DFT (r2SCAN) predicts that chalcopyrite MgSnP2 has a unit cell dimension a of 5.900 Å, a unit-cell parameter c of 11.50 Å, a crystallographic density Dx of 3.401 g/cm3, a mean nearest-neighbour (NN) spacing of 2.527 Å, a shortest center-to-vertex distance in the Mg coordination polyhedron of 2.546 Å and a maximum distance from Mg to its first-shell neighbors of 2.546 Å.
DFT-PBEsol predicts that Ti2NbIr (Ama2) has a resistivity ρ at 300 K of 59.3 μΩ-cm.